Calculated properties

hydrogenation of the surface acac ligand to Hacac* by NH<sub>3</sub>*, leaving NH<sub>2</sub>*, on Ru(10-11), Hacac: acetylacetone (enol), acac: acetylacetonate | r2SCAN+rVV10//rev-vdW-DF2 (remark: the same calculation in rev-vdW-DF2 missed its lab check) | transition-state energy relative to the separately adsorbed reactants: 1.29 eV
cyclo[C(CHCH)CHCHCHCH]* + O* → cyclo[C(CHCH)CCHCHCH]* + OH* on Ir(211) | r2SCAN+rVV10//rev-vdW-DF2 (remark: the same calculation in rev-vdW-DF2 missed its lab check) | transition-state energy relative to the separately adsorbed reactants: 2.02 eV